First-principles data

We ran r2SCAN on paralstonite Ba0.5Ca0.5CO3 (remark: signs depend on the cell's orientation) and found that its d11 (SHG) is -0.60 pm/V.

We ran r²SCAN+U and HSE06 on Cr1 Mn3 O16 P4 (Pm, monoclinic) (remark: has imaginary modes) and found that its ion-clamped dielectric constant is 3.54, its RI is 1.88, its refractive index anisotropy (Δn) is 0.130, its reflectance R (hν < E_g) is 0.094, its electronic polarisability is 29.5 Å³ per formula unit and its highest polar LO phonon frequency is 1226 cm^-1.

We ran r2SCAN on O7 Pt2 Sc2 (Fd-3m, cubic) and found that its highest polar LO phonon frequency is 727 cm^-1.

When Cd1 Ga1 Sb1 Se1 (R3m, rhombohedral) (at 300 K) is calculated with r²SCAN+rVV10, the ω at 50% κ_ph accumulation is 34 cm^-1 and the ω at 90% κ_ph accumulation is 74 cm^-1.

We ran r²SCAN+rVV10 on Ca2 Se3 Sr1 (P-3m1, trigonal) (at 300 K) and found that its single-grain lattice thermal conductivity κ_l (a axis, 100 nm grain) is 6.4 W/mK, its intragrain lattice thermal conductivity along b for a grain size of 100 nm is 6.4 W/mK and its lattice thermal conductivity along the c axis within a single 100 nm grain is 5.9 W/mK.

When mobile holes (h⁺) in δ-ATH is calculated with HSE06 + SOC (remark: The holes are so heavy that they may hop rather than move in bands, which the calculation assumes), the 300 K Seebeck coefficient when doped to 1e+18 carriers per cubic centimeter is 798 uV/K, the 300 K Seebeck coefficient when doped to 1e+19 carriers per cubic centimeter is 600 uV/K, the 300 K Seebeck coefficient when doped to 1e+20 carriers per cubic centimeter is 403 uV/K and the 300 K Seebeck coefficient when doped to 1e+21 carriers per cubic centimeter is 215 uV/K.

When InAlSe2 (C2/c) is calculated with HSE06 + SOC, the σ_3/τ (undoped, 300 K) is 2e-05 ×10¹⁸ per Ω m s, the σ_3/τ (undoped, 600 K) is 0.013 ×10¹⁸ per Ω m s and the σ_3/τ (undoped, 900 K) is 0.14 ×10¹⁸ per Ω m s.

When Ca3 Li1 O6 Ru1 (R-3c, rhombohedral) is calculated with r2SCAN, the vibrational free energy at 50 K is 60 meV per atom, the vibrational free energy at 100 K is 59 meV per atom, the vibrational free energy at 200 K is 51 meV per atom, the vibrational free energy at 298 K is 34 meV per atom, the vibrational free energy at 600 K is -55 meV per atom and the vibrational free energy at 1000 K is -229 meV per atom.

We ran r²SCAN+rVV10 and r²SCAN on Ba1 P2 Si1 (I-42d, tetragonal) and found that its largest thickness-shear coupling k² is 3.8 %, its maximum clamped-film piezoelectric constant e_31,f is 0.71 C/m2 and its energy-harvesting figure of merit FOM_max is 3.9 GPa.

When BaV3(BO3)4 (P1) is calculated with PBEsol+U, the largest thickness-shear coupling k² is 4.5 %, the maximum clamped-film piezoelectric constant e_31,f is 0.91 C/m2 and the energy-harvesting figure of merit FOM_max is 5.6 GPa.

When Br2 Cd1 O2 Pb1 Sr1 (Cm, monoclinic) (at 300 K) is calculated with r2SCAN, the median mean free path of heat carriers is 11 nm, the median v_g (heat carriers) is 1.6 km s⁻¹ and the median heat-carrier lifetime is 7.0 ps.

When Al1 F6 In1 Sn1 (Cm, monoclinic) is calculated with r²SCAN+rVV10 and r²SCAN, the elastic modulus c44 is 15.1 GPa, the elastic modulus c55 is 13.9 GPa, the elastic modulus c66 is 22.7 GPa, the elastic modulus c15 is -0.3 GPa, the elastic modulus c25 is -0.5 GPa and the elastic modulus c35 is 1.2 GPa.

When YBiV2O8 (I-4m2) (at 600 K) is calculated with r2SCAN, the lattice thermal conductivity along the a axis is 1.7 W/mK, the κ_L,b is 1.7 W/mK and the c-axis lattice thermal conductivity is 2.4 W/mK.

When Ba1 Cu2 S2 (Pnma, orthorhombic) is calculated with r2SCAN, the heat of formation is -1.12 eV per atom.

When As4 Fe1 (C2/m, monoclinic) is calculated with r²SCAN + SOC (remark: The undoped crystal's own electrons and holes change the coefficient by 10 μV/K or more up to 10¹⁸ per cm³ at 300 K, up to 10¹⁹ at 600 K and up to 10²⁰ at 900 K, and the second set's often at heavier doping and lower temperature too. Those values hang on the gap, and on giving electrons and holes the same relaxation time. r2SCAN usually makes a gap too narrow. HSE06 gives these bands a gap of 0.66 eV), the relaxation-time-normalized electrical conductivity of the undoped crystal at 300 K is 0.030 ×10¹⁸ per Ω m s, the relaxation-time-normalized electrical conductivity of the undoped crystal at 600 K is 0.66 ×10¹⁸ per Ω m s and the relaxation-time-normalized electrical conductivity of the undoped crystal at 900 K is 2.7 ×10¹⁸ per Ω m s.

When Ag3CrF6 (R-3c) is calculated with HSE06, the ion-clamped dielectric constant is 2.68, the RI is 1.64, the refractive index anisotropy (Δn) is 0.051, the reflectance R (hν < E_g) is 0.058 and the electronic polarisability is 12.4 Å³ per formula unit.

When Bi7O5F11 (C2) is calculated with r2SCAN, the largest thickness-shear coupling k² is 0.6 %, the maximum clamped-film piezoelectric constant e_31,f is 0.52 C/m2 and the energy-harvesting figure of merit FOM_max is 0.7 GPa.

We ran r²SCAN + SOC on negative charge carriers (e⁻) in Be1 Se2 Zn1 (Pmn21, orthorhombic) and found that its maximum S²σ/τ at 300 K for abs(S) ≥ 100 μV/K is 24 ×10¹⁰ W/(m K² s).

When Ga2TeSe2 (Cc) is calculated with r²SCAN and r²SCAN+rVV10, the static dielectric constant κ is 10.9.

We ran r2SCAN on marcasite-type osmium diphosphide and found that its electron Fröhlich parameter α_e is 0.381, its binding energy of the electron polaron is 18 meV, its e⁻ polaron eff. mass is 0.79 mₑ, its Frohlich coupling strength for holes is 0.424, its hole polaron binding energy is 20 meV and its hole-polaron mass m_pol is 0.96 mₑ.

When Be1 Cd3 Te4 (P-43m, cubic) is calculated with r²SCAN and r²SCAN+rVV10 (remark: signs depend on the cell's orientation), the linear electrooptic coefficient r41 (ionic term) is -0.82 pm/V.

We ran r2SCAN on Al1 Gd3 Mg1 S7 (P63, hexagonal) and found that its phonon cutoff frequency is 490 cm^-1, its highest zone-centre LO frequency is 489 cm^-1, its average phonon frequency ⟨ω⟩ is 215 cm^-1, its Debye temperature Θ_D based on the mean phonon frequency ⟨ω⟩ is 412 K, its widest phononic band gap is 65 cm^-1 and its zero-point energy is 40.0 meV per atom.

We ran r2SCAN on ordered Ge0.5Si0.5 (P-3m1, trigonal) (at 600 K) and found that its lattice thermal conductivity along the a axis is 34 W/mK, its κ_L,b is 34 W/mK and its c-axis lattice thermal conductivity is 23 W/mK.

When Bi1 Mn2 O6 P1 (Pnma, orthorhombic) is calculated with r²SCAN+U (remark: without LO-TO splitting), the top zone-centre optical mode is 1119 cm^-1.

We ran r²SCAN+rVV10 on B1 Ba1 F6 In1 (P1, triclinic) and found that its mean on-site interatomic force constant (IFC) for Ba is 101 N/m, its mean on-site interatomic force constant (IFC) for In is 67 N/m, its mean on-site interatomic force constant (IFC) for B is 589 N/m and its mean on-site interatomic force constant (IFC) for F is 166 N/m.

We ran r2SCAN on Ga4 Mn1 (Im-3m, cubic) (at 600 K) and found that its median mean free path of heat carriers is 10 nm, its median v_g (heat carriers) is 2.5 km s⁻¹ and its median heat-carrier lifetime is 4.9 ps.

When Be1 F4 Li1 Na1 (Pnma, orthorhombic) is calculated with r2SCAN, the square root of the per-axis mean-square displacement (MSD) of Na at 0 K is 0.064 Å, the square root of the per-axis mean-square displacement (MSD) of Li at 0 K is 0.094 Å, the square root of the per-axis mean-square displacement (MSD) of Be at 0 K is 0.063 Å and the square root of the per-axis mean-square displacement (MSD) of F at 0 K is 0.065 Å.

When mobile holes (h⁺) in Al2 As1 Bi1 (I-42d, tetragonal) is calculated with r²SCAN + SOC (remark: The undoped crystal's own electrons and holes change the coefficient by 10 μV/K or more up to 10¹⁸ per cm³ at 900 K, and the second set's often at heavier doping and lower temperature too. Those values hang on the gap, and on giving electrons and holes the same relaxation time. r2SCAN usually makes a gap too narrow. HSE06 gives these bands a gap of 1.08 eV), the maximum S²σ/τ at 300 K for abs(S) ≥ 100 μV/K is 5.5 ×10¹⁰ W/(m K² s).

When AcPaS4 (P4/mmm) (at 600 K) is calculated with r²SCAN+rVV10, the lattice thermal conductivity (k_L) is 2.4 W/mK, the lattice thermal conductivity κ_l in the absence of isotopic disorder is 2.4 W/mK, the lattice contribution to the thermal conductivity with 100 nm grains is 1.9 W/mK, the lattice contribution to the thermal diffusivity is 1.5 mm²/s, the isochoric heat capacity Cv is 1.63 MJ/(m³ K) and the heat-capacity-weighted phonon–phonon linewidth in per cent of frequency is 7.0.

We ran r2SCAN on B20 CoGe (P213) (remark: may be too low, without LO-TO splitting) and found that its phonon cutoff frequency is 304 cm^-1.

When SrCaMnGaO5 (C2) is calculated with r²SCAN+U and HSE06, the maximum longitudinal piezoelectric stress coefficient is 0.95 C/m2, the largest longitudinal piezoelectric charge coefficient is 6.0 pC/N, the maximum shear piezoelectric coefficient d is 9.3 pC/N, the abs(d_h) is 1.3 pC/N, the piezoelectric voltage constant g_33 maximized over crystal orientation is 42.4 mV m/N and the max. thickness-mode k² is 2.8 %.

When mobile holes (h⁺) in Cs2UO2Cl4 (caesium uranyl chloride) (C2/m, monoclinic) is calculated with r²SCAN + SOC (remark: The holes are so heavy that they may hop rather than move in bands, which the calculation assumes), the max. power factor/τ (T = 300 K) is 7.4 ×10¹⁰ W/(m K² s), the max. power factor/τ (T = 600 K) is 9.1 ×10¹⁰ W/(m K² s) and the max. power factor/τ (T = 900 K) is 10 ×10¹⁰ W/(m K² s).